Computed values

rev-vdW-DF2//r2SCAN+rVV10 gives the reaction O-H* + Mo(NtBu)2(NMe2)2 → O-Mo(NtBu)2(NMe2)* + HNMe2 (Mo(NtBu)2(NMe2)2 = bis(tert-butylimido)bis(dimethylamido)molybdenum) at a full inhibitor layer of (dimethylamino)trimethylsilane (bound by SiMe3(NMe2) + H* → SiC3H9* + C2H7N; 2.8 per nm²), less one molecule per cell, on amorphous SiO2 surface with an OH density of 4.1 nm⁻² (supercell area of 1.45 nm²) (remark: not checked against measurements; one patch of a glass that a learned potential made; the slab has a lower form) a ΔE‡ relative to the separated reactants of -0.46 eV, an ETS − EIS, with the adsorbed state as initial state (IS) of 0.19 eV, a ΔEr for forming the adsorbed products from the non-interacting reactants of -1.04 eV and a ΔE, separated reactants → separated products of -0.55 eV. optB88-vdW//r2SCAN+rVV10 gives the reaction Ru(dmbd)(CO)3 → Ru(dmbd)(CO)2* + CO* (Ru(dmbd)(CO)3 = tricarbonyl(2,3-dimethylbutadiene)ruthenium) at a full inhibitor layer of bis(dimethylamino)dimethylsilane (bound by SiMe2(NMe2)2 → SiC6H17N2* + ½ H2; 1.9 per nm²) on pristine Ru(0001) (supercell area of 1.57 nm²) (remark: not checked against measurements; the inhibitors move aside, over an unknown barrier; the top may be a constrained point on the way into the layer) a ΔE‡ relative to the separated reactants of 0.60 eV.